compound	space group	system	theory	remark	near-Fermi-level density of states (DOS, window half-width ≈ 0.4 eV) [states/eV per atom]
TaNbC2	P-6m2	P substituting for C (next to 3 Nb and 3 Ta), under +1.5% of biaxial strain in the (0001) plane, 6.25% P	PBE	-	0.713
silver (Ag)	-	Au_Ag, substitution level 1/27	optB88-vdW	doubtful	0.320